Computed values

ZrNi5As (P4/mmm)
functional: SevenNet-0 (machine-learned potential)
bulk modulus: 175 GPa

Ba2PdF6 (I4/mmm)
functional: MACE-MPA-0 (machine-learned potential)
remark: doubtful: it relaxed to a cell whose proportions differ from the given one's by over 8%
bulk modulus: 48 GPa

Co3IrN (Pm-3m)
functional: PET-OMat-S (machine-learned potential)
bulk modulus: 208 GPa

Ba2PtNiS6 (Fm-3m)
functional: DFT (r2SCAN)
bulk modulus: 78 GPa

Ag2Sn3Pb (Pn-3m)
functional: PET-OMat-S (machine-learned potential)
bulk modulus: 45 GPa

In3Al3Sb4As2 (P3m1)
functional: PET-OMat-S (machine-learned potential)
bulk modulus: 45 GPa

AlGeP (P3m1)
functional: PET-OMat-S (machine-learned potential)
bulk modulus: 72 GPa

Sc6Sb4SeS (C2)
functional: PET-MAD-S 1.6 (machine-learned potential)
bulk modulus: 70 GPa